First-principles data

the reaction Ru(CH3C(CH)CHC(CH2)CH3)(dmpd)* → Ru(dmpd)* + CH3C(CH)CHC(CH2)CH3* on Ru(0001) (dmpd: 2,4-dimethylpentadienyl) was studied in rev-vdW-DF2 (remark: this method missed its lab check), where its activation energy from the adsorbed reactant equals 0.51 eV.